Computed values

Within r2SCAN meta-GGA, an O atom (bonded to 1 In, 1 Ga and 1 Zn; 3.26 Å from the defect) at an O vacancy holding one H (charge +1; as H on metal; the missing O was bonded to 3 In; nearest metals In at 2.1 Å, In at 2.2 Å, In at 2.6 Å, Zn at 3.3 Å and Zn at 3.5 Å) in amorphous phase of In-Ga-Zn-O with 3:1:2 cation stoichiometry (remark: not checked against measurements; a learned potential made the glass; without the cell's charged background, about 0.2 eV higher per unit of positive charge; with the core hole its sign may differ) is found to have an O 1s binding energy shift without final-state effects, relative to the O average in the defect-free film of -0.42 eV and an initial-state O 1s core-level binding energy shift relative to the same atom in the defect-free structure of -0.13 eV.

Interstitial Fe in B4C [Cm] was studied in r2SCAN with HSE06 band edges (remark: a lower state may be missing), where its zero-phonon line (ZPL) for electron capture at q = +1 equals 1.97 eV, its reorganisation energy λ for electron capture by a centre of charge +1 equals 0.32 eV, its average phonon energy ⟨ħω⟩ for electron trapping at a defect of charge +1 equals 68 meV, its lower limit on the Huang–Rhys factor for electron capture by a center of charge +1 equals 4.7, its classical nonradiative multiphonon (NMP) barrier for electron capture in charge state +1 equals 2.15 eV and its emission FWHM at 300 K for electron capture in charge state +1 equals 0.37 eV.

the gas-phase reaction Si(CH3)2(N(CH3)2)2 + SiH(OSiH3)3 → Si(CH3)2(N(CH3)2)(Si(OSiH3)3) + HN(CH3)2 (second reactant: a molecular model of a hydride; surface modeled: silica) was studied in transition-state theory with Eckart tunneling on r2SCAN-D4//ωB97X-D3(BJ) (remark: not checked against measurements), where its decadic logarithm of the reaction rate constant in cm³ per molecule per second at 100 °C in the high-pressure limit equals -42.9, its decadic logarithm of the reaction rate constant in cm³ per molecule per second at 200 °C in the high-pressure limit equals -37.3, its decadic logarithm of the reaction rate constant in cm³ per molecule per second at 300 °C in the high-pressure limit equals -33.5 and its decadic logarithm of the reaction rate constant in cm³ per molecule per second at 400 °C in the high-pressure limit equals -30.9.

Within r2SCAN ΔSCF on r2SCAN+rVV10 geometries, an N atom (bonded to 2 C and Si, and to Al of the surface) of intact adsorbed SiH(NMe2)3 on amorphous Al2O3 with 7.2 OH groups/nm² (adsorbed at a surface density of 0.90 × 10¹⁴ per cm²) (remark: not checked against measurements; one small patch, and a learned potential made the glass; the surface is metastable, as it has a lower form) is found to have a ΔEB(N 1s) relative to gas-phase 3DMAS (N bound to 2 C and Si) of 1.22 eV, an initial-state contribution to the N 1s core-level shift relative to N bonded to 2 C and Si in gas-phase SiH(NMe2)3 of 2.26 eV and a final-state (screening) part of the N 1s shift (relative to N bonded to 2 C and Si in gaseous SiH(NMe2)3) of -1.04 eV.

Within rev-vdW-DF2, Al(N(CH3)2)Br2/Al3Ta(110) (Al-terminated) (remark: this method missed its lab check on binding energies) is found to have a Gibbs adsorption energy within the harmonic approximation at 200 °C and 10 Pa of -1.36 eV, a Gibbs adsorption energy within the harmonic approximation at 300 °C and 10 Pa of -1.07 eV and a Gibbs adsorption energy within the harmonic approximation at 400 °C and 10 Pa of -0.78 eV.

aqueous acid attack by H3O⁺ on cluster-modeled low-k organosilicate (Si(CH3)2(OH)-CH3) with hydrolytic Si-C bond rupture (dissociative mechanism, 3 additional explicit waters, etchant concentration 1 mol/L) was studied in r2SCAN-D4/SMD//B3LYP-D4 (remark: this method missed its lab check; no saddle was found, so a constrained structure stands in for it; probably too high, as the hydronium must stay beside the bond), where its free energy of the third transition state (Si–O bond forming, hydrogen transfer) with respect to the isolated reactants at 25 °C equals 115.6 kJ mol⁻¹.

thermal ALD of iridium on the Ir(111) surface by sequential pulsing of (methylcyclopentadienyl)(1,5-cyclooctadiene)iridium(I) and HCOOH (doses: 10 Pa for 2 s then 100 Pa for 10 s, with 5 s purges, cod: 1,5-cyclooctadiene) was studied in a mean-field microkinetic model on optB88-vdW//rev-vdW-DF2 (worse than guessing on published processes) (remark: this model missed its lab check; the model has no sink for the precursor's carbon, so any that stays limits growth; no growth of Ir, with solid C favoured; that may be false, as this functional puts deposition too far uphill), where its net Ir deposition per ALD cycle at 100 °C equals 0.00 atoms/nm², its net Ir deposition per ALD cycle at 200 °C equals 0.00 atoms/nm², its net Ir deposition per ALD cycle at 300 °C equals 0.00 atoms/nm² and its net Ir deposition per ALD cycle at 400 °C equals 0.00 atoms/nm².

the aqueous cleavage of the Si-Cl bond of SiCl3-Cl by OH⁻ (3 further explicit waters, etchant at 1 mol/L, associative path) was studied in ωB97M-V/C-PCM//B3LYP-D4 (remark: this method missed its lab check), where its Δ‡G at 25 °C (greatest increase from the reactants or any preceding local minimum) equals 48.8 kJ mol⁻¹ and its lg(k/s⁻¹) per bond from Eyring theory at 25 °C and c(etchant) = 1 mol/L equals 4.2.

Within r2SCAN + Boltzmann transport with a constant relaxation time, thiospinel CuIr2S4 [Fd-3m, #227] (crystal structure from r2SCAN) (remark: this method missed its lab check on Hall coefficients for a constant mean free path; the mean Hall coefficient's sign depends on the scattering that is assumed) is found to have a weak-field ordinary Hall coefficient at 295 K of -0.570 ×10⁻¹⁰ m³/C.

Within DD-RSH-CAM, indium-site lead in ZnInGaO4 (indium gallium zinc oxide) [R3m, #160] is found to have a nearest-neighbour Pb–O distance, charge state +1 of 2.16 Å, an off-centre displacement of the Pb atom at charge +1 of 0.00 Å, a nearest-neighbour Pb–O distance, charge state -1 of 2.41 Å and an off-centre displacement of the Pb atom at charge -1 of 0.19 Å.

Within HSE06-D3(BJ)//r2SCAN+rVV10, the etch step (*Ge)(*GeH)(*Si)SiH + H2O(g) → (*GeH)(*Si)SiH(OH) + *GeH (H2O breaking the Si-Ge back bond) on Si0.5Ge0.5(100)-2×1 with one H saturating the dangling bond of each dimer atom (initial coordination shell of Si: H at 1.49 Å, Si at 2.36 Å, two Ge at 2.40 and 2.45 Å, rupture of the 2.40 Å bond, supercell area 1.22 nm²) (remark: r2SCAN+rVV10 missed its lab check on barriers; one random arrangement of the alloy) is found to have a forward barrier from the adsorbed state of 1.48 eV, an ETS (relative to separated reactants) of 1.25 eV, an Ea,rev of 1.06 eV and an overall activation energy (maximum energy increase from any state to any subsequent state) of 1.48 eV.

the gas-phase reaction HfI4 + Si(OCH3)(OSiH3)3 → Hf(OSi(OSiH3)3)I3 + CH3I (second reactant: a molecular model of a methoxy group; surface modeled: silica) was studied in ωB97X-D3(BJ), where its new Hf–O bond length in the first product equals 1.90 Å, its Mayer bond index for the Hf-O bond formed in the first product equals 1.13, its Hirshfeld stockholder charge on the first product's hafnium atom equals 0.54 e, its r(C–I) for the bond formed in the second product equals 2.12 Å, its Mayer bond index for the C-I bond formed in the second product equals 1.05 and its Hirshfeld partial charge q(C) in the second product equals -0.12 e.

Within r2SCAN + SOC + Boltzmann transport with a constant relaxation time, IrTe2 (iridium ditelluride) [C2, #5] (relaxed using the r2SCAN functional, b the shortest axis and c the longest) (remark: the same calculation in r2SCAN missed its lab check on Hall coefficients for a constant mean free path; without dispersion, so weakly bound layers or chains may lie too far apart; the mean Hall coefficient's sign depends on the scattering that is assumed; so anisotropic that a polycrystal's value can lie far from the mean) is found to have a direction-averaged ordinary low-field Hall coefficient RH at 295 K (negative for electrons) of -5.34 ×10⁻¹⁰ m³/C.

Within ωB97M-V/SMD//B3LYP-D4 with 12 explicit outer waters, the water-solvated [Ni(C2H6O7P2)(H2O)4] complex (octahedral, triplet, ligand bound by 2 phosphoryl O, protonated at alcohol O and phosphoryl O ×2; ligand, in any protonation state: 1-hydroxyethane-1,1-diphosphonate) is found to have a total IAO charge of the explicit outer hydration shell of 0.15 e.

C7H7N2⁺(aq) (singlet, protonated at ring N ×2; ligand, in any protonation state: benzimidazole) was studied in ωB97M-V/SMD//B3LYP-D4 with no outer waters, where its HOMO level equals -9.436 eV, its LUMO energy level (E_LUMO, potentially a diffuse state) equals 0.563 eV, its continuum solvation energy equals -250.8 kJ mol⁻¹ and its dipole moment about the center of mass equals 7.61 D.

Within transition-state theory on optB88-vdW//r2SCAN+rVV10, the reaction MoO2Cl2 → MoO2Cl* + Cl* at a full inhibitor layer of acetic acid (bound by AcOH → C2H3O2* + ½ H2; 7.4 per nm²) on bare (110) face of tungsten (1.48 nm² periodic slab, gas held at 10 Pa) (remark: not checked against measurements; from a constrained structure, not a true saddle; the adsorbed precursor is ionized, so this holds only at about one per cell; the inhibitors move aside, over an unknown barrier; the product can fall back, so it assumes a further step that takes 1 s; with estimated vibrations) is found to have a log10 of the net rate per site in s⁻¹ at 250 °C, ignoring competing reactions of -19.1, a log10 of the net rate per site in s⁻¹ at 400 °C, ignoring competing reactions of -18.0 and a log10 of the net rate per site in s⁻¹ at 550 °C, ignoring competing reactions of -17.3.

Within HSE06 hybrid DFT, indium atom replacing selenium in a free-standing 2H-MoSe2 monolayer (remark: not checked against measurements) is found to have an E_form of the neutral defect relative to elemental solid In and solid Se of 2.90 eV.

Within B2GP-PLYP-D3(BJ)//ωB97X-D3(BJ), gaseous FeI (name: iron monoiodide) (remark: not checked against measurements; a ground state's spin is unsure) is found to have a vertical IE of 7.72 eV, an adiabatic ionisation potential (AIP) of 7.66 eV and an adiabatic electron affinity (AEA) of 1.61 eV.

a Si dangling bond (backed by two O and one Si) near the interface of SiO2 on Si(110) (1.4 Å into the amorphous SiO2 from interface 1, total charge +1, reaction: Si-H + H on an anion → bare Si + H2) was studied in r2SCAN meta-GGA (remark: one path at one site in one model; only H's modes are counted; the same calculation in HSE06 missed its lab check), where its ZPE correction to Ea,fwd with ordinary hydrogen (protium) equals -0.148 eV, its ZPE correction to the forward barrier (D) equals -0.105 eV, its ZPVE correction to the reverse reaction barrier with H equals -0.021 eV, its zero-point correction to the reverse barrier with deuterium equals -0.015 eV, its change in reaction energy due to zero-point energy, for hydrogen equals -0.127 eV and its ΔE_ZPE (reaction, D) equals -0.090 eV.

A Cl atom (bonded to Al; one of 3 alike) of intact adsorbed AlCl3 on a-Si3N4 with 4.3 NH2/nm² and 4.3 NH/nm² (adsorbed at a surface density of 0.86 × 10¹⁴ per cm²) was studied in HSE06 ΔSCF on r2SCAN+rVV10 geometries (remark: its lab check passed, but had no case like this; one small patch, and a learned potential made the glass; the surface is metastable, as it has a lower form), where its Cl 2p3/2 XPS binding energy referred to the vacuum level of the surface before adsorption and calibrated to a single measured peak equals 202.98 eV.

[Mn(H2O)6]2+ (solvent: water) (octahedral, S = 5/2) was studied in B3LYP-D4/C-PCM with no outer waters, where its highest harmonic frequency equals 3829 1/cm.

the gas-phase dissociation MoCpF → MoCp + F was studied in B2GP-PLYP-D3(BJ)//ωB97X-D3(BJ) (remark: not checked against measurements), where its bond dissociation energy at 0 K equals 6.63 eV.

Within rev-vdW-DF2, an ordered monolayer of the amine C10H6F17N (R-NH2 → RNH2*, R = 1H,1H,2H,2H-perfluorodecyl) on Mo(110) (clean surface) (coverage 3.58 molecules nm⁻², 1 per surface cell) (remark: this kind of calculation missed its lab check; such changes were mostly too negative) is found to have a work-function modification Δϕ due to the coating of -1.17 eV.

Within RPBE, a regular Si-O bond near the interface of SiO2 on the polar faces of 4H-SiC (0.1 Å into the amorphous SiO2 from interface 1, the Si face, (0001), of 4H-SiC against SiO2, total charge 0, reaction: Si-O + H2O → Si-OH + H-O) (remark: one path at one site in one model; the bonds that change differ from those named; more than one step, with one saddle converged; not checked against measurements) is found to have a barrier for the forward reaction of 4.83 eV and an Ea,rev of 0.04 eV.

The reaction O-H* + Ru(acac)3 → O-Ru(acac)2* + Hacac (Ru(acac)3 = tris(acetylacetonato)ruthenium) at a full inhibitor layer of bis(dimethylamino)dimethylsilane (bound by SiMe2(NMe2)2 + H* → SiC4H12N* + C2H7N; 2.1 per nm²), less one molecule per cell, on amorphous SiO2 with 4.1 OH/nm² (1.45 nm² periodic slab, gas held at 10 Pa) was studied in transition-state theory on optB88-vdW//r2SCAN+rVV10 (remark: not checked against measurements; one patch of a glass that a learned potential made; the reference layer relaxed to a lower form; the slab has a lower form; with estimated vibrations), where its Arrhenius activation energy of the surface reaction starting from the adsorbed state at 250 °C equals 1.25 eV, its log10 of the forward rate constant from the adsorbed state (s⁻¹) at 250 °C equals -1.5, its common logarithm of the rate coefficient for the reverse process (per second) at 250 °C equals 7.9, its Arrhenius activation energy for product desorption into the gas phase at 250 °C equals 1.23 eV, its log10 of the desorption rate constant of the gaseous product in s⁻¹ at 250 °C equals 5.8 and its log10 of the reaction probability per surface collision at 250 °C equals -7.5.

N adatom on Si-terminated CoSi2(111) (fluorite structure), one per surface cell (cleaved so that the top layer lies 0.77 Å above the next layer, (Co), surface cell of 147 Å²) was studied in LAK + Boltzmann transport (remark: the same calculation in r2SCAN missed its lab check on pure metals), where its fraction of drift momentum lost in surface scattering, 1 - p (0 if specular) equals 0.729, its one surface's contribution to (ρ − ρ0)d in a thick film equals 13.89 μΩ cm nm, its diffuse-scattering cross-section of a single defect equals 63.3 Å² and its Δ(ρt) relative to the clean surface, per defect per nm² equals 12.06 μΩ cm nm.

Within one-shot HSE06 on r2SCAN+rVV10 orbitals and geometries, a substrate-free HfO2 film 6 cation layers thick, cut parallel to the (100) plane of the cubic Fm-3m crystal (uncovered surfaces, symmetry kept fixed) (remark: not checked against measurements; keeps its phase only while its symmetry is held; the k-mesh can miss a band edge) is found to have an ionization energy averaged over both surfaces of 7.63 eV, an electron affinity referenced to the mean vacuum level of the two surfaces of 3.94 eV and a calculated electronic band gap (counting any surface states) of 3.69 eV.

a neutral Zr atom interacting with a neutral Nb atom in vacuum (for the lowest-energy unrestricted determinant found) was studied in scalar-relativistic LDA (remark: unlike r2SCAN's), where its excess of α over β electrons at an interatomic distance of 0.35 Å equals 3 and its excess of α over β electrons at an interatomic distance of 1.8 Å equals 3.

Within r2SCAN + SOC + Boltzmann transport with a constant mean free path, Pd2In [Pnma, #62] (relaxed using the r2SCAN functional, b the shortest axis and c the longest) (remark: the same calculation in r2SCAN missed its lab check; the mean Hall coefficient's sign depends on the scattering that is assumed; so anisotropic that a polycrystal's value can lie far from the mean) is found to have an ordinary RH (B ∥ a, B → 0, 295 K) of 0.876 ×10⁻¹⁰ m³/C, an ordinary Hall coefficient for B ∥ b and ωcτ ≪ 1 at 295 K (RH < 0 for electrons) of -2.89 ×10⁻¹⁰ m³/C, a normal Hall coefficient at 295 K in a weak magnetic field parallel to c (negative for n-type conduction) of 1.61 ×10⁻¹⁰ m³/C and a direction-averaged ordinary low-field Hall coefficient RH at 295 K (negative for electrons) of -0.135 ×10⁻¹⁰ m³/C.

the aqueous conversion of [Mn(HO2)(H2O)5]⁺ (octahedral, sextet, ligand bound by 1 O, protonated at O) to [Mn(HO2)(H2O)4]⁺ (trigonal bipyramidal, sextet, ligand bound by 1 O, protonated at O) (balanced by liquid water; ligand, in any protonation state: peroxide) was studied in PBE0-D3(BJ)/SMD//B3LYP-D4 with no outer waters (remark: not checked against measurements), where its ΔG°(25 °C) equals 3.7 kJ mol⁻¹.

A surface Si atom (bonded to 2 H and 2 Si; 0.1 Å above the adsorbate-free surface's top heavy atom) beside reacted SF6 (split into F4S (with no bond to the surface) and 2 × F (on Si)) on (2×1)-reconstructed Si(100) surface with each dimer atom capped by one H (adsorbed at a surface density of 0.85 × 10¹⁴ per cm²) was studied in r2SCAN on r2SCAN+rVV10 geometries (remark: other products may be lower), where its Bader charge on Si in the ground state equals 1.30 e and its QTAIM charge of Si in the presence of the core hole, including the hole's charge equals 0.03 e.

Ca/F co-substituted rutile TiO2 (1 Ti-site Ca and 2 O-site F per 16 f.u.) (most stable configuration found, cell and ions fully relaxed, P1 symmetry, ideal rutile axes (a ≤ b)) was studied in PBEsol on r2SCAN+rVV10 geometries (remark: this method missed its lab check; the rutile cell can't hold a distortion that may lower it), where its optical dielectric constant along the a axis equals 6.57, its ε∞ along b equals 6.53 and its optical-frequency dielectric constant for E ∥ c equals 7.66.